Computed values

PbMgO3 (R3c) (at 300 K) was studied in r2SCAN, where its size of cubic forces relative to harmonic forces in per cent for classical thermal motion equals 17, its four-phonon scattering as a percentage of all scattering of heat-carrying phonons equals 3 and its off-diagonal contribution to lattice thermal conductivity in percent equals 2.
Conduction electrons in α-RhBi2 was studied in HSE06+SOC, where its Seebeck coefficient α for a doping density of 1e+18/cm³ at room temperature equals 33 uV/K, its Seebeck coefficient α for a doping density of 1e+19/cm³ at room temperature equals 26 uV/K, its Seebeck coefficient α for a doping density of 1e+20/cm³ at room temperature equals -50 uV/K and its Seebeck coefficient α for a doping density of 1e+21/cm³ at room temperature equals -41 uV/K.